| Formula | Case | Theory | Remark | net GPC (W, 400 °C) [atoms/nm²] |
|---|---|---|---|---|
| thermal ALD cycle WCl$_{6}$/purge/NH$_{3}$/purge/H$_{2}$/purge for W growth on W(110) | doses: 10 Pa for 2 s then 100 Pa for 10 s then 100 Pa for 10 s, with 5 s purges | a mean-field microkinetic model on rev-vdW-DF2 (worse than guessing on published processes) | this model missed its lab check; depends on steps whose barriers are unknown; saturation is unsure, as dense layers rebuild the surface; by-products leave only because the model's crowding weakens their binding; self-limited growth | 0.65 |